When CeAcN2I [P21/m] is calculated with r2SCAN + SOC, the valence-band spin splitting Δv is 0.00 meV, the k-linear spin-splitting coefficient of the valence band is 0.00 eV Å, the spin splitting of the conduction band is 0.00 meV and the spin-splitting coefficient α for conduction electrons is 0.00 eV Å.
We ran r2SCAN + SOC on CsRb₂BO₃ [Pmmn, no. 59] and found that its valence-band spin splitting Δv is 0.00 meV, its k-linear spin-splitting coefficient of the valence band is 0.00 eV Å, its spin splitting of the conduction band is 0.00 meV and its spin-splitting coefficient α for conduction electrons is 0.00 eV Å.
When Cs₂HgSBr₆ [I4/mmm, no. 139] is calculated with r2SCAN + SOC, the valence-band spin splitting Δv is 0.00 meV, the k-linear spin-splitting coefficient of the valence band is 0.00 eV Å, the spin splitting of the conduction band is 0.00 meV and the spin-splitting coefficient α for conduction electrons is 0.00 eV Å.
When the yttrium vanadium oxide Y₃VO₇ [C222₁, no. 20] is calculated with r2SCAN + SOC, the valence-band spin splitting Δv is 0.00 meV and the spin splitting of the conduction band is 0.00 meV.